1. tetragonal SrS<sub>2</sub> (I4/mcm): r2SCAN meta-GGA incompressibility 53 GPa
2. cubic Ra<sub>2</sub>LaMoO<sub>6</sub> (Fm-3m), biaxially strained by -1% in the (001) plane: r2SCAN+SOC atomic volume 16.2 Å^3/atom
3. rhombohedral ordered Ti<sub>0.5</sub>Hf<sub>0.5</sub>N (R-3m): SCAN+rVV10 DOS within ~0.2 eV of E<sub>F</sub> 0.382 states/eV per atom, Fermi-surface average of v<sub>F</sub> 6.678 10⁵ m/s
4. CsHgBiF6 (P3): evGW@r2SCAN theoretical direct band gap 6.380 eV
5. orthorhombic Ti<sub>3</sub>WPd<sub>2</sub> (Cmmm), at a pressure of 1.5 GPa: r2SCAN+SOC DOS within ~0.2 eV of E<sub>F</sub> 0.900 states/eV per atom
6. rhombohedral YMg<sub>2</sub>SbO<sub>6</sub> (R3), using the YCd<sub>2</sub>SbO<sub>6</sub> cell parameters: r2SCAN meta-GGA ε(0) 17.1
7. orthorhombic MgIr<sub>3</sub> (Imm2), at a pressure of 3 GPa: DFT (PBEsol) atomic volume 14.1 Å^3/atom
8. CdMg4O5 (I-4m2), +4.5% shear strain between [001] and [100]: HSE06 hybrid DFT theoretical E<sub>gap</sub> 3.33 eV
9. Cs2SeSO5 (No. 1): DFT (PBEsol) mass per unit volume 3.549 g/cm3, average nearest-neighbor distance 1.923 Å, length of lattice vector b 5.706 Å, c-axis length 7.713 Å, average distance from Se to its 2 nearest neighbors 1.670 Å, average distance from S to its 2 nearest neighbors 1.497 Å
10. trigonal ZrPtSe<sub>3</sub>Te (P3m1): DFT-LDA E<sub>form</sub> -0.87 eV/atom
11. hexagonal PtIr<sub>2</sub>Cu<sub>3</sub> (P-6m2), biaxially strained by +2.25% in the (0001) plane: HSE03 atomic volume 13.8 Å^3/atom
12. Mn2FeSi (F-43m): OFR2 (remark: not the ground state; doubtful) E<sub>form</sub> -0.38 eV/atom
13. tetragonal Cs<sub>3</sub>AuI<sub>2</sub> (I4/mmm): DFT-LDA lowest optical phonon frequency at Γ (imaginary shown as negative) 13.89 cm-1, average electronic part of the relative permittivity 3.373, directionally averaged long-wavelength refractive index 1.837, double refraction (n<sub>e</sub> − n<sub>o</sub>) 0.001
14. CaMgNb2B8 (Immm): DFT-LDA DOS within ~0.4 eV of E<sub>F</sub> 0.212 states/eV per atom
15. BaSeSO6 (R3), +1.6% biaxial strain in the (0001) plane, other dimensions held: DFT-LDA theoretical direct band gap 3.948 eV
16. Pb4ZnS4Se (R3m): r2SCAN meta-GGA hole effective mass (harmonic mean over directions) 0.457 m_0
17. rhombohedral CaGeF<sub>6</sub> (R-3): HSE06 hybrid DFT incompressibility 10 GPa
18. Zr2AuC (R-3m): r2SCAN+SOC DOS within ~0.2 eV of E<sub>F</sub> 0.691 states/eV per atom, Fermi-surface average of v<sub>F</sub> 3.289 10⁵ m/s
19. orthorhombic ordered Ga<sub>0.4</sub>Al<sub>0.6</sub>P (Imm2): DFT (PBEsol) (remark: without LO-TO splitting) highest Γ-point phonon frequency 444 cm-1
20. SrZn2GaGe (I4mm): HISS theoretical E<sub>gap</sub> 0.00 eV
21. NbW (P4/nmm): r2SCAN meta-GGA DOS within ~0.2 eV of E<sub>F</sub> 0.581 states/eV per atom, Fermi-surface average of v<sub>F</sub> 7.432 10⁵ m/s, modulus of rigidity (Hill average) 91.55 GPa, E<sub>Hill</sub> 243.6 GPa, c<sub>11</sub> 406.4 GPa, c<sub>12</sub> 163.7 GPa
22. TiV2TaC4 (R3m): HSE06 hybrid DFT theoretical E<sub>gap</sub> 0.00 eV
23. orthorhombic La<sub>6</sub>Cu<sub>3</sub>Ni (Amm2), ε_[010] = +1%, uniaxial: DFT (PBEsol) lowest optical phonon frequency at Γ (imaginary shown as negative) -36.41 cm-1
24. 3R-NbS<sub>2</sub>, +1% (0001) biaxial strain, out-of-plane dimension fixed: rVV10 lowest optical phonon frequency at Γ (imaginary shown as negative) 197.3 cm-1
25. cubic MgZrIrIn (F-43m): PBEsol on HSE06 bands + spin-orbit coupling directionally averaged electron mobility at 300 K 42.48 cm2/V·s, directionally averaged hole mobility at 300 K 92.93 cm2/V·s
26. cubic LaPdIn<sub>2</sub> (Fm-3m): HSE06 hybrid DFT (remark: doubtful: it includes the strain energy of another functional's geometry) ΔE<sub>mix</sub> vs. Pm-3m PdIn and Pm-3m LaIn 91.81 meV atom⁻¹
27. hexagonal FrScTe<sub>2</sub> (P6<sub>3</sub>/mmc): r2SCAN meta-GGA atomic volume 37.1 Å^3/atom
28. tetragonal CuCd<sub>2</sub>GaSe<sub>4</sub> (I-4), biaxially strained by -3.6% in the (110) plane: HSE06 hybrid DFT atomic volume 24.3 Å^3/atom
29. TiVCu2Ge4 (P4mm): DFT-LDA (remark: doubtful: it includes the strain energy of another functional's geometry) E<sub>form</sub> -0.31 eV/atom
30. TaTe2H (R3m): GW (G0W0@HSE06) theoretical direct band gap 2.409 eV
31. Ni4NbWAl6 (C2/m), on the lattice of Ti4NbWAl6: HISS theoretical E<sub>gap</sub> 0.00 eV
32. tetragonal Mg<sub>2</sub>CdZnTe<sub>4</sub> (P-4m2): WC m<sub>e</sub>* 0.12 m_0